First-principles data

Within vdW-DF-cx, Ti2Br3Cl5 [P1] is found to have an energy of mixing from TiCl4 and TiBr4 in the P2/c structure of 3.781 meV/atom.